TiTaNb2C3 [#160] by PET-OMat-S (machine-learned potential) → wavenumber of the lowest-lying optical phonon at the Brillouin zone centre (negative if imaginary) 78.14 1/cm
Nb4B2SnGe [P-6m2] by PET-OMat-S (machine-learned potential) → wavenumber of the lowest-lying optical phonon at the Brillouin zone centre (negative if imaginary) 88.70 1/cm
Pb4GeTe5 [#79] by PET-MAD-S 1.6 (machine-learned potential) → wavenumber of the lowest-lying optical phonon at the Brillouin zone centre (negative if imaginary) -26.91 1/cm
CaNi3Sb2 [C2/m] by DFT-PBEsol → wavenumber of the lowest-lying optical phonon at the Brillouin zone centre (negative if imaginary) 49.58 1/cm
RhCo3 [#221] by DFT-PBEsol → wavenumber of the lowest-lying optical phonon at the Brillouin zone centre (negative if imaginary) 143.2 1/cm
Ti3Cr2N5 [#71] by PET-OMat-S (machine-learned potential) → wavenumber of the lowest-lying optical phonon at the Brillouin zone centre (negative if imaginary) 110.6 1/cm
Sc4Ir2Pt [#166] by PET-MAD-S 1.6 (machine-learned potential) → wavenumber of the lowest-lying optical phonon at the Brillouin zone centre (negative if imaginary) 82.97 1/cm
ZrCuSn [#186] by MACE-MPA-0 (machine-learned potential) → wavenumber of the lowest-lying optical phonon at the Brillouin zone centre (negative if imaginary) 112.1 1/cm